r2SCAN+rVV10 predicts that a (0001)-oriented surface of Ge₂Ni₃ [R3̄m, no. 166] (6.1 Å thick film) has a surface energy γ of 1.7 J/m^2. PET-MAD-S 1.6 (machine-learned potential) gives Al₄BaPbS₈ [P422, no. 89] a formation enthalpy of -1.4 eV/atom. r2SCAN meta-GGA predicts that substitutional Au on the Si site (Au_{Si}) in Si₂Ta [P3₂12, no. 153] (1-in-18 replacement) has an a of 4.802 Å, a c-axis lattice parameter of 6.610 Å, an average distance from the dopant site to its 14 nearest neighbors of 2.880 Å and a ΔV_atom/V_atom of 1.862 %. DFT (PBEsol) predicts that a (100)-oriented surface of Cl₅Fr₂OTa [I4mm, no. 107] (14.2 Å thick film) has a surface energy γ of 0.1 J/m^2.